Calculated properties

* NaInTe2O8 (space group P2/c, #13): r2SCAN meta-GGA formation enthalpy -1.32 eV/atom
* MgO: MgO with 2 B, 1 C and 2 O added, and 2 Mg removed, structure 5e1156: PBEsol energy relative to the initial configuration 0.18 eV